With r²SCAN+rVV10, we obtain for Y5Se6 [C2/m] a reflectivity for light of wavelength 450 nm of 13 %, a reflectivity for light of wavelength 550 nm of 5 %, a reflectivity for light of wavelength 633 nm of 19 % and a reflectivity for light of wavelength 650 nm of 28 %.
Calculations on Ba2Ag15Sn2 [R-3m, No. 166] with DFT (r2SCAN) yield a reflectivity for light of wavelength 450 nm of 65 %, a reflectivity for light of wavelength 550 nm of 71 %, a reflectivity for light of wavelength 633 nm of 74 % and a reflectivity for light of wavelength 650 nm of 74 %.
With DFT (r2SCAN), we obtain for Sr2Ni2Cu15 [R-3m, No. 166] a reflectivity for light of wavelength 450 nm of 58 %, a reflectivity for light of wavelength 550 nm of 63 %, a reflectivity for light of wavelength 633 nm of 65 % and a reflectivity for light of wavelength 650 nm of 66 %.
Calculations on PbTe [Pm-3m] with r²SCAN+rVV10 yield a reflectivity for light of wavelength 450 nm of 62 %, a reflectivity for light of wavelength 550 nm of 62 %, a reflectivity for light of wavelength 633 nm of 59 % and a reflectivity for light of wavelength 650 nm of 57 %.
Calculations on Mg4ZrPt15 [P4/mmm, No. 123] with DFT (r2SCAN) yield a reflectivity for light of wavelength 450 nm of 63 %, a reflectivity for light of wavelength 550 nm of 65 %, a reflectivity for light of wavelength 633 nm of 59 % and a reflectivity for light of wavelength 650 nm of 57 %.
With DFT (r2SCAN), we obtain for CaPt2SnSb [P21/m] a reflectivity for light of wavelength 450 nm of 38 %, a reflectivity for light of wavelength 550 nm of 56 %, a reflectivity for light of wavelength 633 nm of 59 % and a reflectivity for light of wavelength 650 nm of 60 %.
With DFT (r2SCAN), we obtain for Sc5Ru4Cd [P4/mmm, No. 123] a reflectivity for light of wavelength 450 nm of 40 %, a reflectivity for light of wavelength 550 nm of 45 %, a reflectivity for light of wavelength 633 nm of 41 % and a reflectivity for light of wavelength 650 nm of 40 %.
With DFT (r2SCAN), we obtain for Ba2Pt6AlP [R-3m, No. 166] a reflectivity for light of wavelength 450 nm of 50 %, a reflectivity for light of wavelength 550 nm of 49 %, a reflectivity for light of wavelength 633 nm of 48 % and a reflectivity for light of wavelength 650 nm of 48 %.
With DFT (r2SCAN), we obtain for SrAu9In2 [R-3m, No. 166] a reflectivity for light of wavelength 450 nm of 58 %, a reflectivity for light of wavelength 550 nm of 56 %, a reflectivity for light of wavelength 633 nm of 59 % and a reflectivity for light of wavelength 650 nm of 62 %.
Calculations on SbTe [Imm2, No. 44] with r²SCAN+rVV10 yield a reflectivity for light of wavelength 450 nm of 62 %, a reflectivity for light of wavelength 550 nm of 57 %, a reflectivity for light of wavelength 633 nm of 60 % and a reflectivity for light of wavelength 650 nm of 60 %.
Calculations on rock-salt protactinium mononitride with DFT (r2SCAN) yield a reflectivity for light of wavelength 450 nm of 26 %, a reflectivity for light of wavelength 550 nm of 48 %, a reflectivity for light of wavelength 633 nm of 60 % and a reflectivity for light of wavelength 650 nm of 61 %.
Calculations on Ce2PO2 [P-3m1, No. 164] with DFT (r2SCAN) yield a reflectivity for light of wavelength 450 nm of 34 %, a reflectivity for light of wavelength 550 nm of 37 %, a reflectivity for light of wavelength 633 nm of 35 % and a reflectivity for light of wavelength 650 nm of 37 %.